Computed values

HSE06-D3(BJ)//r2SCAN+rVV10 run on HfF4 (100), reaction HfCl* + F* + SiCl4(g) → HfCl2* + SiFCl3(g) at a top Hf atom (originally bonded to 6 F), 1.52 nm² cell (remark: not checked against measurements; a state may be metastable) finished: reaction energy of the ligand's uptake = -0.17 eV
rev-vdW-DF2//r2SCAN+rVV10 run on clean amorphous HfO2 surface, reaction Hf(CH3COO)* + CH3COOH(g) → Hf(CH3COO)2* + H* (on O) at a top Hf atom (originally bonded to 5 O), 1.19 nm² cell (remark: not checked against measurements; a state may be metastable; one patch of a glass that a learned potential made) finished: reaction energy of the ligand's uptake = -1.58 eV
RPBE//r2SCAN+rVV10 run on AgCl (100), reaction Ag(PMe3)* + PMe3(g) → Ag(PMe3)2* at a top Ag atom (originally bonded to 4 Cl), 1.81 nm² cell (remark: not checked against measurements; a state is an ion pair, not a neutral adsorbed molecule; a state may be metastable; the whole slab distorted, so it may not be the real surface) finished: reaction energy of the ligand's uptake = -0.46 eV
HSE06-D3(BJ)//r2SCAN+rVV10 run on HfF4 (100), reaction Hf* + F* + Zn(C2H5)2(g) → Hf(C2H5)* + ZnF(C2H5)(g) at a top Hf atom (originally bonded to 6 F), 1.52 nm² cell (remark: not checked against measurements) finished: reaction energy of the ligand's uptake = 0.87 eV
r2SCAN+rVV10 run on bare wurtzite ZnO(10-10), reaction ZnCl2* + TMEDA(g) → ZnCl2(TMEDA)* (TMEDA = tetramethylethylenediamine) at a top Zn atom (originally bonded to 3 O), 1.34 nm² cell (remark: not checked against measurements; a state may be metastable) finished: reaction energy of the ligand's uptake = -1.87 eV
RPBE//r2SCAN+rVV10 run on fluorinated α-Al2O3(0001), θ(F) = 10.2 nm⁻², reaction Al* + PMe3(g) → Al(PMe3)* at a top Al atom (originally bonded to 3 F and 3 O), in a rebuilt form of the surface, 1.37 nm² cell (remark: not checked against measurements; a state may be metastable; the starting site has a lower form; the surface has many rebuilt forms, and lower ones may exist) finished: reaction energy of the ligand's uptake = -0.98 eV
HSE06-D3(BJ)//r2SCAN+rVV10 run on fluorinated beta-Ga2O3(010), 11.6 F/nm², reaction Ga* + CO(g) → Ga(CO)* at a top Ga atom (originally bonded to 3 F and 2 O), 1.37 nm² cell (remark: not checked against measurements; the surface is metastable, as it has a lower form) finished: reaction energy of the ligand's uptake = -0.75 eV
rev-vdW-DF2//r2SCAN+rVV10 run on FeCl2(10-14), reaction Fe* + CO(g) → Fe(CO)* at a top Fe atom (originally bonded to 5 Cl), 1.50 nm² cell (remark: not checked against measurements; another spin state is close in energy; its electronic state is in doubt) finished: reaction energy of the ligand's uptake = -0.55 eV
r2SCAN+rVV10 run on LaCl3 (10-10), reaction La(hfac)2* + Cl* + Hhfac(g) → La(hfac)3* + HCl(g) at a top La atom (originally bonded to 8 Cl), 1.96 nm² cell (remark: not checked against measurements; a state may be metastable) finished: reaction energy of the ligand's uptake = 0.19 eV
HSE06-D3(BJ)//r2SCAN+rVV10 run on non-crystalline AlF3, reaction Al(HCOO)2* + F* + HCOOH(g) → Al(HCOO)3* + HF(g) at a top Al atom (originally bonded to 5 F), 1.39 nm² cell (remark: not checked against measurements; a state may be metastable; one site of one small amorphous model) finished: reaction energy of the ligand's uptake = -0.11 eV
RPBE//r2SCAN+rVV10 run on InF3 (01-12), reaction In(OCH3)2* + F* + CH3OH(g) → In(OCH3)3* + HF(g) at a top In atom (originally bonded to 6 F), 1.17 nm² cell (remark: not checked against measurements) finished: reaction energy of the ligand's uptake = 0.71 eV
r2SCAN+rVV10 run on CuCl2 (001), reaction Cu* + DME(g) → Cu(DME)* (DME = 1,2-dimethoxyethane) at a top Cu atom (originally bonded to 4 Cl), 1.67 nm² cell (remark: not checked against measurements; a lower magnetic state may exist; a state may be metastable) finished: reaction energy of the ligand's uptake = 0.17 eV